DFT results

Ru2B3 [P6_3/mmc] by r2SCAN meta-GGA (remark: not checked against measurements) -> squared Drude plasma frequency (ħω_p)² along a 26.9 eV², (ħω_p,c)² 18.4 eV²
Pd3In [Pm-3m] by r2SCAN + spin-orbit coupling (remark: not checked against measurements) -> squared Drude plasma energy 27.2 eV²
Mo3B2 [P4/mbm] by r2SCAN + spin-orbit coupling (remark: not checked against measurements) -> squared Drude plasma frequency (ħω_p)² along a 36.2 eV², (ħω_p,c)² 25.8 eV²
rocksalt TaC by r2SCAN meta-GGA (remark: not checked against measurements) -> squared Drude plasma energy 71.2 eV²
LuRu [Pm-3m] by r2SCAN + spin-orbit coupling (remark: not checked against measurements) -> squared Drude plasma energy 52.5 eV²
C40 TaSi2 [P6_222] by DFT (PBEsol) (remark: not checked against measurements) -> squared Drude plasma frequency (ħω_p)² along a 10.4 eV², (ħω_p,c)² 16.9 eV²
B2 NiAl [Pm-3m] by DFT (PBEsol) (remark: not checked against measurements) -> squared Drude plasma energy 52.3 eV²
CrB-type YSi [Cmcm] by RPBE (remark: not checked against measurements) -> squared Drude plasma frequency (ħω_p)² along a 3.97 eV², bb component of the squared intraband plasma frequency, (ħω_p,bb)² 7.36 eV², (ħω_p,c)² 28.2 eV²
Cu3Au-type HfRh3 by r2SCAN meta-GGA (remark: not checked against measurements) -> squared Drude plasma energy 37.9 eV²
MnP-type PdSi [Pnma] by RPBE (remark: not checked against measurements) -> squared Drude plasma frequency (ħω_p)² along a 33.1 eV², bb component of the squared intraband plasma frequency, (ħω_p,bb)² 25.7 eV², (ħω_p,c)² 21.5 eV²
ReBe2 [P6_3/mmc] by r2SCAN + spin-orbit coupling (remark: not checked against measurements) -> squared Drude plasma frequency (ħω_p)² along a 25.7 eV², (ħω_p,c)² 37.8 eV²
SrNi3Ge2 [P6_3/mmc] by DFT (PBEsol) (remark: not checked against measurements) -> squared Drude plasma frequency (ħω_p)² along a 33.4 eV², (ħω_p,c)² 1.80 eV²
CuAu-type LiBi by DFT (PBEsol) (remark: not checked against measurements) -> squared Drude plasma frequency (ħω_p)² along a 92.2 eV², (ħω_p,c)² 37.4 eV²
ZrSi2 [Cmcm] by RPBE (remark: not checked against measurements) -> squared Drude plasma frequency (ħω_p)² along a 15.0 eV², bb component of the squared intraband plasma frequency, (ħω_p,bb)² 6.38 eV², (ħω_p,c)² 17.4 eV²
MoPt2 [Immm] by DFT (PBEsol) (remark: not checked against measurements; the lattice has imaginary phonons at 295 K in one or more functionals) -> squared Drude plasma frequency (ħω_p)² along a 63.8 eV², bb component of the squared intraband plasma frequency, (ħω_p,bb)² 26.7 eV², (ħω_p,c)² 19.6 eV²
Os2Al3 [I4/mmm] by r2SCAN meta-GGA (remark: not checked against measurements) -> squared Drude plasma frequency (ħω_p)² along a 25.8 eV², (ħω_p,c)² 6.50 eV²